Simulation summary

At the WC level, YPd5Al2(100) surface [I4/mmm] (10.2 Å thick) shows a density of states within about 0.2 eV of the Fermi level of 0.415 states/eV per atom.